Calculated properties

* Nb$_{4}$RuBa$_{3}$O$_{15}$ [P4/mbm]: DFT (r2SCAN) maximum local magnetic moment 0.87 μ_B, volume magnetization μ$_{0M}$ 0.00 T, energy by which FM order is favored over the best competing order -159 meV per magnetic atom
* Ge$_{2}$SiO$_{6}$ [P4$_{2}$/mnm]: hybrid DFT (HSE06) calculated bandgap energy 4.82 eV
* NbLaF$_{7}$ [P2$_{1}$/c]: HSE06+D3 ΔE$_{f}$ -3.64 eV/atom
* CaFe2O4-type Gd$_{2}$BaO$_{4}$(302) slab: DFT (r2SCAN) γ$_{surf}$ 1.04 J/m2
* AsTeCl [R3m], (01-18) surface: r2SCAN+rVV10 γ$_{surf}$ 0.35 J/m2
* ZnNiMn$_{2}$ [Fm$\bar{3}$m]: DFT (r2SCAN) stabilisation energy of spiral magnetic order with respect to the lowest-energy collinear order 0.0 meV per magnetic atom, spin rotation per unit length along the spiral propagation direction 0 ° per nm, canting angle from collinear alignment of the spin spiral's closest spins that rotate relative to each other 0.00 deg, relative reduction in the energy cost of a spin twist due to competing magnetic couplings 40 %
* FeSe [P4$_{2}$/mnm]: DFT (r2SCAN) mass per unit volume 5.10 g/cm^3, energy above the convex hull of competing phases 115 meV atom⁻¹, cohesive energy (E$_{coh}$) 3.89 eV/atom; vs observed: FeSe (P4/nmm): density 6.7 g/cm³ (300 K), cohesive energy 707 kJ/mol (heats of formation)
* Fe$_{2}$O$_{5}$As [Pnma]: r2SCAN+U mass per unit volume 4.55 g/cm^3, energy above the convex hull of competing phases 19 meV atom⁻¹
* ZnY$_{2}$As$_{2}$Se [R3m]: r2SCAN+rVV10 mass per unit volume 5.46 g/cm^3, energy above the convex hull of competing phases 17 meV atom⁻¹, cohesive energy (E$_{coh}$) 4.68 eV/atom
* BeMn$_{6}$Nb$_{6}$Si$_{5}$ [P$\bar{6}$2m]: DFT (r2SCAN) magnetic moment per atom 0.00 Bohr magnetons per atom
* RuAgLaO$_{4}$ [Pmc2$_{1}$]: DFT (r2SCAN) maximum local magnetic moment 1.39 μ_B, volume magnetization μ$_{0M}$ 0.00 T, spin polarization ratio at the Fermi energy (absolute value) 0.00 %, energy by which FM order is favored over the best competing order -90 meV per magnetic atom
* Ir$_{4}$CoMn$_{3}$ [P6$_{3}$/mmc]: DFT (r2SCAN) shear elastic modulus 120 GPa, elastic modulus 304 GPa
* ordered Ga$_{0.75}$Al$_{1.25}$O$_{3}$ [P$\bar{1}$]: r2SCANh ΔE$_{f}$ -2.86 eV/atom
* Cu4ZrTi2O8 [P2/m], (11-1) surface: DFT (r2SCAN) ionization potential 5.69 eV
* Cr2Co4P3 [Pm], double counting: fixed, bands: r2scan, kelvin: 600: r2SCAN+DMFT at 600 K with a fixed double counting magnetic-ion contribution to the states at the poorer edge of the DMFT gap (0 if there is no gap or a wide band sets it) 0.00 %
* CaSi$_{2}$Sb [P2/c]: DFT (r2SCAN) atomic volume 25.3 Å3/atom